Calculated properties

r2SCAN with HSE06 band edges run on Zn3P2S8 in P-4n2, S vacancy, site 8i at 0.03 0.24 0.37, in the growth that favours it most (remark: further charges may be stable) finished: formation energy with Fermi level at valence band top (charge +2) = 0.28 eV, formation energy with Fermi level at valence band top (charge +1) = 0.66 eV, formation energy with Fermi level at valence band top (charge 0) = 1.35 eV
r2SCAN with HSE06 band edges run on Sr3(BO3)P in P63/mmc, N on O's site, in the growth that favours it most (remark: further charges may be stable) finished: formation energy with Fermi level at valence band top (charge 0) = 1.36 eV, formation energy with Fermi level at valence band top (charge -1) = 2.43 eV